First-principles data

Na3FeSc2Ir2O9 in P63/mmc; r²SCAN; maximum local moment m_max 3.60 μ_B; magnetisation μ_0M 0.00 T; E(lowest non-FM order) − E(FM) -330 meV per magnetic atom